formula & space group & case & theory & remark & result \\
\hline
IrCu & R-3m, No. 166 & - & DFT (r2SCAN) & the magnetic order is undecided & largest atomic moment 0.25 μB; magnetisation 0.13 T; size of the spin polarisation at Fermi level 9 %; lead of parallel spins over the best other order 1 meV per magnetic atom \\
zincblende MgTe & - & - & r2SCAN+rVV10 & - & lattice thermal conductivity along a at 300 K by the Boltzmann equation in r2SCAN 15.26 W/(m K); lattice thermal conductivity along b at 300 K by the Boltzmann equation in r2SCAN 15.26 W/(m K); lattice thermal conductivity along c at 300 K by the Boltzmann equation in r2SCAN 15.26 W/(m K); free path beyond which half of the heat is carried at 300 K by the Boltzmann equation in r2SCAN 123.3 nm; mean lattice thermal conductivity with one isotope of each element at 300 K by the Boltzmann equation in r2SCAN 16.02 W/(m K); share of the heat-carrying phonons' scattering that is by four-phonon collisions at 300 K by the Boltzmann equation in r2SCAN 18.4 % \\
Zr$_{2}$Mn$_{3}$Ni & R-3m, No. 166 & j: 1.1, double counting: fixed, bands: r2scan, kelvin: 600 & r2SCAN+DMFT at 600 K with J = 1.1 eV and a fixed double counting & - & resistivity's change with a tenth of the assumed scattering rate 2 %; paramagnet's power factor at 600 K by DMFT 0.0 μW/(cm K²); paramagnet's electronic thermal conductivity at 600 K by DMFT 11.0 W/(m K) \\
Ba$_{4}$Sn$_{2}$Bi$_{5}$ & P2/m, No. 10 & (112) facet & r2SCAN+rVV10 & - & surface energy 0.52 J/m² \\